Computed values

orthorhombic ordered NiSn0.5Si0.5 (space group Pmm2, no. 25), with the lattice vectors of Ni2GeSi by DFT-PBE -> mean distance to the nearest neighbour 2.291 Å, mean distance from the Sn site to its 10 nearest neighbours 2.598 Å
BiSbSe2Te, two-dimensional (2D) nanosheet, uniaxial strain of +1% parallel to the shortest primitive vector by DFT-PBEsol -> mean distance to the nearest neighbour 2.882 Å, height between the outermost atoms 7.160 Å, shortest distance from Te to its first shell of neighbours 3.129 Å, longest distance from Te to its first shell of neighbours 3.214 Å, transverse strain in the plane -0.301 %
tetragonal AlTlSb2 (space group P-4m2, no. 115), shear strain of +4.5% between the [100] and [001] directions by DFT-PBEsol -> mean distance to the nearest neighbour 2.720 Å, shortest distance from Tl to its first shell of neighbours 2.837 Å, longest distance from Tl to its first shell of neighbours 2.874 Å
AlTa3C2 MAX phase, +1.5% biaxial strain in (10-10), no Poisson relaxation by DFT-PBEsol -> mean distance to the nearest neighbour 2.306 Å, shortest distance from Al to its first shell of neighbours 2.895 Å, longest distance from Al to its first shell of neighbours 3.122 Å
orthorhombic Ti2ZrO (space group Cmmm, no. 65), shear strain of +1.8% between the [001] and [100] directions by DFT-PBE -> mean distance to the nearest neighbour 2.240 Å, shortest distance from Ti to its first shell of neighbours 2.085 Å, longest distance from Ti to its first shell of neighbours 2.099 Å
As2Sb2S3Te2Se, two-dimensional (2D) nanosheet by DFT-PBEsol -> mean distance to the nearest neighbour 2.527 Å, height between the outermost atoms 6.672 Å, lattice constant a 3.828 Å, lattice constant b 14.18 Å, mean distance from the As site to its 5 nearest neighbours 2.622 Å
SnWS5 (space group C2), +1.5% shear strain between [010] and [100] by DFT-PBEsol (remark: doubtful: the cells may differ in a second way, such as a distortion that only some of them made, so their differences needn't come from the stated change) -> mean distance to the nearest neighbour 2.289 Å, shortest distance from Sn to its first shell of neighbours 2.398 Å, longest distance from Sn to its first shell of neighbours 2.457 Å
orthorhombic MoV3Ti4N4 (space group Pmm2, no. 25), +3% biaxial strain in (010), no Poisson relaxation by DFT-PBEsol -> mean distance to the nearest neighbour 1.998 Å, shortest distance from N to its first shell of neighbours 1.950 Å, longest distance from N to its first shell of neighbours 2.098 Å
cubic TbO2 (space group Fm-3m, no. 225), with the lattice vectors of PrO2 by DFT-PBE -> mean distance to the nearest neighbour 2.477 Å, mean distance from the Tb site to its 8 nearest neighbours 2.477 Å
Sn2W2S4Te3Se, sheet by DFT-PBEsol -> mean distance to the nearest neighbour 2.523 Å, height between the outermost atoms 3.507 Å, lattice constant a 6.712 Å, lattice constant b 13.44 Å, mean distance from the Sn site to its 6 nearest neighbours 2.865 Å
cubic WTl2Cl6 (space group Fm-3m, no. 225), with the lattice vectors of Cs2WCl6 by DFT-PBE -> mean distance to the nearest neighbour 2.687 Å, mean distance from the Tl site to its 12 nearest neighbours 3.746 Å
rhombohedral ordered Ga0.6Al0.4P (space group R3m, no. 160), with the lattice vectors of Ga3Al2As5 by DFT-PBE -> mean distance to the nearest neighbour 2.484 Å, mean distance from the P site to its 4 nearest neighbours 2.486 Å